Formula; Case; Functional; Remark; Result
Ti substituting for Hf at the (011) twin boundary in monoclinic HfO2; substituting for Hf 2.2 Å from the boundary plane, charge state 0, 1 solute per 1.13 nm²; r²SCAN; not checked against measurements; segregation energy from a substitutional site in bulk HfO2 (negative if bound) 0.11 eV
OH-terminated α-cristobalite SiO2(101) with 4.9 single Si-OH groups per nm²; band of the Si-O stretch of O bonded to Ru and Si (one mode per cell) at the reacting site after the step O-H* + RuCpEt(CO)2 → O-Ru(C5H5)(CO)2* + C2H6, supercell cross-section 1.6 nm²; r2SCAN+rVV10; "such values missed their lab check in r2SCAN+rVV10; the product may have lower forms"; "harmonic wavenumber 1002 cm-1; harmonic wavenumber with D in place of H 1002 cm-1"